{"formula": "Lu3HfN4", "sg": "Pm-3m", "xc": "r2SCAN, from the Fermi surface", "directionally averaged Drude plasma energy [eV]": 4.99}